DFT results

Task: estimate the HSE06 + SOC result for silicon contacted by amorphous Ti₀.₅₀Si₀.₅₀ (sample 10) with B in place of Si at site 2 of plane 3 (4 neighboring Si atoms).
Answer: bulk-to-site segregation energy -0.6 eV and shift in the Schottky barrier for electrons 0.690 eV

Q: What does r2SCAN (VASP, relaxed, k points: 4, spin orbit: False) give for Sb for Si in plane 2 (site 4, with 1 Ti and 4 Si as neighbours) at a contact of amorphous Ti0.50Si0.50 on Si, sample 15?
A: The bulk-to-site segregation energy is -0.58 eV, the shift in the Schottky barrier for electrons is -0.230 eV and the ΔV (doped − undoped) is 9.26 Å³.

Q: What does HSE06 + SOC give for C_Si at the a-Hf₀.₅₀Si₀.₅₀/Si contact (sample 3, plane 1, site 2, neighbours: 3 Hf, 3 Si)?
A: The bulk-to-site segregation energy is -0.91 eV and the shift in the Schottky barrier for electrons is 0.192 eV.

Q: What does HSE06 (VASP, unrelaxed, k points: 2) give for P substituting for Ge in the amorphous Ti₀.₆₂(Si,Ge)0.38 contact film on Si₀.₅Ge₀.₅ (site 9, 9 Ti neighbors, sample 1)?
A: The bulk-to-site segregation energy is -1.77 eV and the shift in the Schottky barrier for electrons is -0.007 eV.

Task: estimate the r2SCAN (our DFT code, unrelaxed) result for the As_Si defect coordinated to 3 Ge and 1 Si at site 1 in plane 1 of Si₀.₅Ge₀.₅/a-Ti₀.₅₀(Si,Ge)0.50 junction sample 15.
Answer: bulk-to-site segregation energy -0.82 eV and shift in the Schottky barrier for electrons -0.540 eV

Task: estimate the HSE06 + SOC result for Al for Ge in the film (site 15, with 5 Ti, 2 Ge and 2 Si as neighbours) at a contact of amorphous Ti0.50(Si,Ge)0.50 on Si0.5Ge0.5, wide sample 4.
Answer: bulk-to-site segregation energy -1.00 eV and shift in the Schottky barrier for electrons -0.002 eV

Q: What does HSE06 + SOC give for aluminum incorporated interstitially in an amorphous Mo₀.₃₃Si₀.₆₇ film contacting Si (site 2 of sample 3, with 1 molybdenum and 5 silicon neighbors)?
A: The bulk-to-site segregation energy is -1.23 eV and the shift in the Schottky barrier for electrons is -0.039 eV.

Q: What does r2SCAN (our DFT code, on VASP's structure) give for P_Si at the a-Co₀.₅₀Si₀.₅₀/Si contact (sample 1, plane 2, site 2, neighbours: 1 Co, 4 Si)?
A: The bulk-to-site segregation energy is -0.79 eV and the shift in the Schottky barrier for electrons is -0.130 eV.